Computed values

C4H16Cl6N2Pt (Immm) (-0.8% [100] uniaxial strain) was studied in r2SCAN+rVV10, where its average volume per atom equals 13 Å³ per atom.

Al3BSb7Sc3 (R3m) was studied in DFT-PBEsol, where its average volume per atom equals 30 Å³ per atom.

Within MACE-MPA-0 (machine-learned potential), DyIn3Mg2 (Cmmm) (remark: without LO-TO splitting) is found to have a highest phonon wavenumber at q = 0 (without LO–TO splitting) of 204 cm-1.

Within DFT-HSE06, PtNi7 (P-6m2) (+1.5% uniaxial strain along [11-20], other dimensions held) (remark: doubtful: the cell isn't fully relaxed) is found to have a theoretical band-gap energy of 0.0 eV.

Within DFT-r2SCAN, AlSnTa4 (I422) is found to have an average volume per atom of 18 Å³ per atom.

HfS6Ti2 (P-31m) was studied in HSE06+D3(BJ), where its theoretical band-gap energy equals 1.0 eV.

CaCoO8S2 (C2/m) (+1% [100] uniaxial strain) was studied in evGW@r2SCAN, where its theoretical band-gap energy equals 8.0 eV.

Within SOGGA, Al5RhTa (P4/mmm) is found to have a B0 of 139 GPa.